Calculated properties

monoclinic HfO2 (space group P2_1/c), complex formed by a substitutional Nb impurity at the Hf site and a F interstitial defect, charge +1, spin 1/2, about C1 symmetry, nucleus: Hf with 7 O at 2.06 to 2.27 Å and 1 F at 2.23 Å, 2.2 Å from the atom with the most spin by r2SCAN on HSE06 geometries (remark: the isotropic part lacks core polarization) => isotropic ¹⁷⁷Hf hyperfine coupling a -8.53 MHz, axial ¹⁷⁷Hf hyperfine coupling b (A∥ = a + 2b) 1.03 MHz